Computed values

MACE-MPA-0 (machine-learned potential) run on ordered GaP₀.₆As₀.₄ (space group Imm2) finished: polycrystalline shear modulus in the Voigt-Reuss-Hill approximation = 41.34 GPa, isotropic Young's modulus in the Voigt–Reuss–Hill (VRH) scheme = 105.2 GPa, Poisson's ratio (Voigt–Reuss–Hill average) = 0.272, Vickers hardness predicted by an empirical model = 6.243 GPa, longitudinal wave velocity of the polycrystalline aggregate = 5.427 km s⁻¹, transverse sound velocity v_t of the polycrystalline aggregate = 3.038 km s⁻¹
PET-OMat-S (machine-learned potential) run on VNiGe (space group P2₁/m) finished: polycrystalline shear modulus in the Voigt-Reuss-Hill approximation = 66.83 GPa, isotropic Young's modulus in the Voigt–Reuss–Hill (VRH) scheme = 176.9 GPa, Poisson's ratio (Voigt–Reuss–Hill average) = 0.324, longitudinal wave velocity of the polycrystalline aggregate = 5.702 km s⁻¹, transverse sound velocity v_t of the polycrystalline aggregate = 2.911 km s⁻¹, Debye temperature from elastic wave velocities = 415.2 K
SevenNet-0 (machine-learned potential) run on Co₇Pt₃ (space group C2/m) finished: polycrystalline shear modulus in the Voigt-Reuss-Hill approximation = 51.28 GPa, isotropic Young's modulus in the Voigt–Reuss–Hill (VRH) scheme = 139.7 GPa, Poisson's ratio (Voigt–Reuss–Hill average) = 0.362, longitudinal wave velocity of the polycrystalline aggregate = 4.229 km s⁻¹, transverse sound velocity v_t of the polycrystalline aggregate = 1.968 km s⁻¹, Debye temperature from elastic wave velocities = 284.2 K
PET-OMat-S (machine-learned potential) run on Co₄NiCu (space group P3m1) finished: polycrystalline shear modulus in the Voigt-Reuss-Hill approximation = 82.81 GPa, isotropic Young's modulus in the Voigt–Reuss–Hill (VRH) scheme = 213.2 GPa, elastic constant C11 = 294.3 GPa, elastic constant C12 = 123.5 GPa, elastic constant C13 = 85.96 GPa, elastic constant C33 = 323.4 GPa
PET-OMat-S (machine-learned potential) run on InMnGaF₆ (space group P312) finished: polycrystalline shear modulus in the Voigt-Reuss-Hill approximation = 11.90 GPa, isotropic Young's modulus in the Voigt–Reuss–Hill (VRH) scheme = 31.81 GPa, elastic constant C11 = 69.49 GPa, elastic constant C12 = 40.77 GPa, elastic constant C13 = 19.81 GPa, elastic constant C33 = 31.04 GPa
PET-MAD-S 1.6 (machine-learned potential) run on YRh₂As₂ (space group P4/nmm) finished: polycrystalline shear modulus in the Voigt-Reuss-Hill approximation = 29.62 GPa, isotropic Young's modulus in the Voigt–Reuss–Hill (VRH) scheme = 83.23 GPa, elastic constant C11 = 173.3 GPa, elastic constant C12 = 124.1 GPa, elastic constant C13 = 135.1 GPa, elastic constant C33 = 181.0 GPa
PET-OMat-S (machine-learned potential) run on Pd3NiSi3Ge (space group Pm) finished: polycrystalline shear modulus in the Voigt-Reuss-Hill approximation = 51.51 GPa, isotropic Young's modulus in the Voigt–Reuss–Hill (VRH) scheme = 137.7 GPa, highest Gamma-point phonon wavenumber of the calculated cell = 382.1 cm⁻¹, energy relative to the composition-weighted average of Pd₃NiGe₄ and Pd₃NiSi₄ in their Pm forms = 4.023 meV per atom, Poisson's ratio (Voigt–Reuss–Hill average) = 0.336, longitudinal wave velocity of the polycrystalline aggregate = 5.265 km s⁻¹
GGA-PBEsol run on BaSrCdPBi (space group Cmc2₁) finished: polycrystalline shear modulus in the Voigt-Reuss-Hill approximation = 22.25 GPa, isotropic Young's modulus in the Voigt–Reuss–Hill (VRH) scheme = 55.70 GPa, Poisson's ratio (Voigt–Reuss–Hill average) = 0.252, longitudinal wave velocity of the polycrystalline aggregate = 3.316 km s⁻¹, transverse sound velocity v_t of the polycrystalline aggregate = 1.911 km s⁻¹, Debye temperature from elastic wave velocities = 200.1 K
PET-MAD-S 1.6+D3(BJ) (machine-learned potential) run on CdZn₂SSe₂ (space group I4̄m2) finished: polycrystalline shear modulus in the Voigt-Reuss-Hill approximation = 23.76 GPa, isotropic Young's modulus in the Voigt–Reuss–Hill (VRH) scheme = 63.29 GPa, elastic constant C11 = 100.7 GPa, elastic constant C12 = 31.98 GPa, elastic constant C13 = 53.17 GPa, elastic constant C33 = 86.34 GPa
SevenNet-0 (machine-learned potential) run on BaLa₂SnO₆ (space group P2₁/c) finished: polycrystalline shear modulus in the Voigt-Reuss-Hill approximation = 40.83 GPa, isotropic Young's modulus in the Voigt–Reuss–Hill (VRH) scheme = 106.9 GPa, Poisson's ratio (Voigt–Reuss–Hill average) = 0.309, longitudinal wave velocity of the polycrystalline aggregate = 4.889 km s⁻¹, transverse sound velocity v_t of the polycrystalline aggregate = 2.571 km s⁻¹, Debye temperature from elastic wave velocities = 333.3 K
GGA-PBEsol run on Rb₃TaS₂Se₂ (space group Fmm2) finished: polycrystalline shear modulus in the Voigt-Reuss-Hill approximation = 6.53 GPa, isotropic Young's modulus in the Voigt–Reuss–Hill (VRH) scheme = 17.29 GPa, Poisson's ratio (Voigt–Reuss–Hill average) = 0.323
PET-OMAD-S (machine-learned potential) run on Y₄PdAg₂Ga (space group R3̄m) finished: polycrystalline shear modulus in the Voigt-Reuss-Hill approximation = 29.20 GPa, isotropic Young's modulus in the Voigt–Reuss–Hill (VRH) scheme = 77.75 GPa, elastic constant C11 = 117.9 GPa, elastic constant C12 = 60.61 GPa, elastic constant C13 = 51.36 GPa, elastic constant C33 = 129.0 GPa
PET-OMAD-S (machine-learned potential) run on Pt₃CuAl₆ (space group P3m1) finished: polycrystalline shear modulus in the Voigt-Reuss-Hill approximation = 70.14 GPa, isotropic Young's modulus in the Voigt–Reuss–Hill (VRH) scheme = 179.5 GPa, elastic constant C11 = 222.8 GPa, elastic constant C12 = 95.33 GPa, elastic constant C13 = 76.61 GPa, elastic constant C33 = 279.7 GPa
EAM (force field) run on AgCu9 (space group Cmmm) finished: polycrystalline shear modulus in the Voigt-Reuss-Hill approximation = 46.79 GPa, isotropic Young's modulus in the Voigt–Reuss–Hill (VRH) scheme = 126.5 GPa, Poisson's ratio (Voigt–Reuss–Hill average) = 0.352, longitudinal wave velocity of the polycrystalline aggregate = 4.740 km s⁻¹, transverse sound velocity v_t of the polycrystalline aggregate = 2.268 km s⁻¹, Debye temperature from elastic wave velocities = 328.0 K
r²SCAN run on KSrBi (space group P4/nmm) finished: polycrystalline shear modulus in the Voigt-Reuss-Hill approximation = 6.37 GPa, isotropic Young's modulus in the Voigt–Reuss–Hill (VRH) scheme = 16.74 GPa, elastic constant C11 = 29.21 GPa, elastic constant C12 = 2.24 GPa, elastic constant C13 = 11.98 GPa, elastic constant C33 = 26.46 GPa
r²SCAN run on Li₂MgCdAs₂ (space group P4̄m2) finished: polycrystalline shear modulus in the Voigt-Reuss-Hill approximation = 37.12 GPa, isotropic Young's modulus in the Voigt–Reuss–Hill (VRH) scheme = 89.86 GPa, elastic constant C11 = 103.3 GPa, elastic constant C12 = 23.88 GPa, elastic constant C13 = 28.49 GPa, elastic constant C33 = 96.97 GPa
GGA-PBEsol run on SrSiV₂O₈ (space group P3̄) finished: polycrystalline shear modulus in the Voigt-Reuss-Hill approximation = 41.60 GPa, isotropic Young's modulus in the Voigt–Reuss–Hill (VRH) scheme = 106.1 GPa, elastic constant C11 = 158.3 GPa, elastic constant C12 = 64.46 GPa, elastic constant C13 = 40.27 GPa
MACE-MPA-0 (machine-learned potential) run on Ca₂Zn₃In (space group Cm) finished: polycrystalline shear modulus in the Voigt-Reuss-Hill approximation = 22.06 GPa, isotropic Young's modulus in the Voigt–Reuss–Hill (VRH) scheme = 56.18 GPa, Poisson's ratio (Voigt–Reuss–Hill average) = 0.273, longitudinal wave velocity of the polycrystalline aggregate = 3.864 km s⁻¹, transverse sound velocity v_t of the polycrystalline aggregate = 2.158 km s⁻¹, Debye temperature from elastic wave velocities = 252.1 K
SevenNet-l3i5 (machine-learned potential) run on Nb₂Mo₂AlC₃ (space group P6₃/mmc) finished: polycrystalline shear modulus in the Voigt-Reuss-Hill approximation = 93.34 GPa, isotropic Young's modulus in the Voigt–Reuss–Hill (VRH) scheme = 241.5 GPa, elastic constant C11 = 323.7 GPa, elastic constant C12 = 123.8 GPa, elastic constant C13 = 154.1 GPa, elastic constant C33 = 248.9 GPa
PET-OMAD-S+D3(BJ) (machine-learned potential) run on KRbCdCl₂Br₂ (space group Cmcm) finished: polycrystalline shear modulus in the Voigt-Reuss-Hill approximation = 7.43 GPa, isotropic Young's modulus in the Voigt–Reuss–Hill (VRH) scheme = 20.19 GPa, highest Gamma-point phonon wavenumber of the calculated cell = 292.8 cm⁻¹, energy relative to the composition-weighted average of Rb₂CdCl₂Br₂ and K₂CdCl₂Br₂ in their I4/mmm forms = 1.152 meV per atom, Poisson's ratio (Voigt–Reuss–Hill average) = 0.359, longitudinal wave velocity of the polycrystalline aggregate = 3.036 km s⁻¹
MACE-MPA-0 (machine-learned potential) run on TiVAs (space group P4/nmm) (remark: doubtful: the cell is unstable against strain in DFT) finished: polycrystalline shear modulus in the Voigt-Reuss-Hill approximation = 54.16 GPa, isotropic Young's modulus in the Voigt–Reuss–Hill (VRH) scheme = 143.7 GPa, elastic constant C11 = 181.0 GPa, elastic constant C12 = 162.2 GPa, elastic constant C13 = 73.93 GPa, elastic constant C33 = 262.2 GPa
PET-OMat-S (machine-learned potential) run on Hf₅Fe₄Ga (space group P4/mmm) finished: polycrystalline shear modulus in the Voigt-Reuss-Hill approximation = 60.00 GPa, isotropic Young's modulus in the Voigt–Reuss–Hill (VRH) scheme = 158.3 GPa, elastic constant C11 = 242.6 GPa, elastic constant C12 = 83.66 GPa, elastic constant C13 = 113.4 GPa, elastic constant C33 = 208.1 GPa
PET-OMAD-S (machine-learned potential) run on wurtzite-derived Zn2SbN3 (space group Cmc21) finished: polycrystalline shear modulus in the Voigt-Reuss-Hill approximation = 66.19 GPa, isotropic Young's modulus in the Voigt–Reuss–Hill (VRH) scheme = 171.7 GPa, Poisson's ratio (Voigt–Reuss–Hill average) = 0.297, longitudinal wave velocity of the polycrystalline aggregate = 6.014 km s⁻¹, transverse sound velocity v_t of the polycrystalline aggregate = 3.233 km s⁻¹, Debye temperature from elastic wave velocities = 458.6 K
SevenNet-0 (machine-learned potential) run on Nb₅Ir₄Pd (space group P4/mmm) finished: polycrystalline shear modulus in the Voigt-Reuss-Hill approximation = 45.95 GPa, isotropic Young's modulus in the Voigt–Reuss–Hill (VRH) scheme = 129.3 GPa, elastic constant C11 = 259.6 GPa, elastic constant C12 = 194.4 GPa, elastic constant C13 = 220.7 GPa, elastic constant C33 = 337.1 GPa
PET-MAD-S 1.6 (machine-learned potential) run on BeCN₂ (space group I4̄m2) finished: polycrystalline shear modulus in the Voigt-Reuss-Hill approximation = 26.83 GPa, isotropic Young's modulus in the Voigt–Reuss–Hill (VRH) scheme = 75.53 GPa, elastic constant C11 = 219.9 GPa, elastic constant C12 = 20.15 GPa, elastic constant C13 = 104.3 GPa, elastic constant C33 = 482.8 GPa
BEEF-vdW run on VCo3Se4 (space group P-43m) finished: polycrystalline shear modulus in the Voigt-Reuss-Hill approximation = 19.39 GPa, isotropic Young's modulus in the Voigt–Reuss–Hill (VRH) scheme = 51.25 GPa, elastic constant C11 = 82.30 GPa, elastic constant C12 = 30.65 GPa, elastic constant C44 = 15.99 GPa
PET-OMat-S (machine-learned potential) run on Ca₂Zn₃Ge (space group Pmc2₁) finished: polycrystalline shear modulus in the Voigt-Reuss-Hill approximation = 30.12 GPa, isotropic Young's modulus in the Voigt–Reuss–Hill (VRH) scheme = 74.14 GPa, Poisson's ratio (Voigt–Reuss–Hill average) = 0.231, longitudinal wave velocity of the polycrystalline aggregate = 4.349 km s⁻¹, transverse sound velocity v_t of the polycrystalline aggregate = 2.573 km s⁻¹, Debye temperature from elastic wave velocities = 306.5 K
PET-OMat-S (machine-learned potential) run on Cs4RbCuSb2 (space group R-3m) finished: polycrystalline shear modulus in the Voigt-Reuss-Hill approximation = 3.27 GPa, isotropic Young's modulus in the Voigt–Reuss–Hill (VRH) scheme = 9.00 GPa, elastic constant C11 = 20.77 GPa, elastic constant C12 = 11.69 GPa, elastic constant C13 = 3.25 GPa, elastic constant C33 = 31.25 GPa
MACE-MPA-0 (machine-learned potential) run on ScZr₂Co (space group Pnma) finished: polycrystalline shear modulus in the Voigt-Reuss-Hill approximation = 33.88 GPa, isotropic Young's modulus in the Voigt–Reuss–Hill (VRH) scheme = 89.77 GPa, Poisson's ratio (Voigt–Reuss–Hill average) = 0.325, longitudinal wave velocity of the polycrystalline aggregate = 4.715 km s⁻¹, transverse sound velocity v_t of the polycrystalline aggregate = 2.403 km s⁻¹, Debye temperature from elastic wave velocities = 294.1 K
PET-OMat-S (machine-learned potential) run on Co₅Pt₄Ni₄ (space group I4/m) finished: polycrystalline shear modulus in the Voigt-Reuss-Hill approximation = 91.99 GPa, isotropic Young's modulus in the Voigt–Reuss–Hill (VRH) scheme = 228.4 GPa, elastic constant C11 = 235.2 GPa, elastic constant C12 = 105.9 GPa, elastic constant C13 = 105.2 GPa, elastic constant C33 = 222.0 GPa
PET-OMat-S (machine-learned potential) run on Sc₅Pd₄Au (space group P4/mmm) finished: polycrystalline shear modulus in the Voigt-Reuss-Hill approximation = 33.48 GPa, isotropic Young's modulus in the Voigt–Reuss–Hill (VRH) scheme = 91.06 GPa, elastic constant C11 = 137.1 GPa, elastic constant C12 = 92.98 GPa, elastic constant C13 = 94.44 GPa, elastic constant C33 = 138.6 GPa
MACE-MPA-0 (machine-learned potential) run on Sr₂Ga₃ (space group Cmcm) finished: polycrystalline shear modulus in the Voigt-Reuss-Hill approximation = 23.02 GPa, isotropic Young's modulus in the Voigt–Reuss–Hill (VRH) scheme = 56.29 GPa, Poisson's ratio (Voigt–Reuss–Hill average) = 0.223, longitudinal wave velocity of the polycrystalline aggregate = 3.786 km s⁻¹, transverse sound velocity v_t of the polycrystalline aggregate = 2.261 km s⁻¹, Debye temperature from elastic wave velocities = 244.3 K